crystal & method & remark & result \\
\hline
largely disordered Hf3Ni on amorphous Al2O3 with 7 O/nm² between them & r2SCAN with HSE06 band edges & a learned potential made the glass; doubtful & p-type SBH 4.825 eV \\
NbY on amorphous ZrO2 & r2SCAN with HSE06 band edges & a learned potential made the glass; doubtful & p-type SBH 4.301 eV \\
amorphous La0.6Ga0.4O1.5 on GaN & r2SCAN with hybrid band edges & a learned potential made the glass & valence band offset (VBO, barrier for holes) 0.789 eV \\
largely disordered AgCr/a-HfO2 stack & r2SCAN with HSE06 band edges & a learned potential made the glass; doubtful & p-type SBH 4.18 eV \\